DFT results

Compound	Symmetry	Functional	Result
ZnInGaSe2S2	P1, #1	DFT (r2SCAN)	elastic constant C45 0.1 GPa; elastic constant C46 0.0 GPa; elastic constant C56 0.1 GPa
Zr3NiPt2Zn3	P-62m, #189	DFT (r2SCAN)	imaginary dielectric function ε2 (interband only) at 0.5 eV 100; imaginary dielectric function ε2 (interband only) at 0.75 eV 49; imaginary dielectric function ε2 (interband only) at 1 eV 27; imaginary dielectric function ε2 (interband only) at 1.25 eV 21; imaginary dielectric function ε2 (interband only) at 1.5 eV 23; imaginary dielectric function ε2 (interband only) at 2 eV 27
KEuP4O12	P21/c	hybrid DFT (HSE06)	theoretical bandgap 3.73 eV
HfPdCu	P4/nmm	DFT (r2SCAN)	lightness (L*) 72; a* coordinate in CIELAB color space 2; CIELAB b* -3; C* value in CIELAB color space 4
KFe2Se3	Cmcm	DFT (r2SCAN)	elastic constant C44 4.9 GPa; elastic constant C55 10.8 GPa; elastic constant C66 10.3 GPa
Ti2FeCoIr2Ga2	P-4m2, #115	DFT (r2SCAN)	DOS at EF with SOC 0.19 per eV per atom
Ba4FePu3O12	P-1, #2	r²SCAN+U	effective electron mass along a direction 16° from [010] 13 m0; conduction-band effective mass at 21° from [011] 28 m0; electron effective mass at 8° from the normal to the bc plane 49 m0
CuIn2	Fm-3m, #225	DFT (r2SCAN)	wavelength of the reflectance dip 730 nm; reflectivity at the dip 53 %